First-principles data

intermetallic Cr$_{8}$AlIn in P$\bar{1}$ by SCAN (remark: not the ground state; doubtful: it includes the strain energy of another functional's geometry) → energy relative to the composition-weighted average of Cr$_{4}$Al and Cr$_{4}$In in their I4/m forms 12.15 meV atom⁻¹